DFT results

We ran PBEsol (partly with r2SCAN force constants) + T-matrix and Boltzmann transport on strontium replacing carbon in β-SiC (charge +4, no free-carrier scattering, 1e20 defects/cm³, 300 K, relaxation-time approximation) (remark: the same calculation in r2SCAN missed its lab check on dopants that give free carriers; the defect's scattering is probably a little low; from a small supercell, whose images affect the defect strongly; rough, as an atom is too loosely held to be harmonic) and found that its phonon frequency (below which 50% of the heat is carried) is 3.9 THz and its phonon mean free path (below which 50% of the heat is carried) is 400 nm. When barium replacing aluminum in AlN (charge -1, no free-carrier scattering, 1e20 defects/cm³, 300 K, relaxation-time approximation) is calculated with HSE06 (partly with r2SCAN force constants) + T-matrix and Boltzmann transport (remark: the same calculation in r2SCAN missed its lab check on dopants that give free carriers; the defect's scattering is probably a little low; from a small supercell, whose images affect the defect strongly), the phonon frequency (below which 50% of the heat is carried) is 6.5 THz and the phonon mean free path (below which 50% of the heat is carried) is 49 nm. We ran HSE06 (partly with r2SCAN force constants) + T-matrix and Boltzmann transport on silicon at a substitutional site in diamond (C) (neutral, 1e20 defects/cm³, 300 K, relaxation-time approximation) (remark: the same calculation in r2SCAN missed its lab check) and found that its phonon frequency (below which 50% of the heat is carried) is 6.3 THz and its phonon mean free path (below which 50% of the heat is carried) is 1600 nm.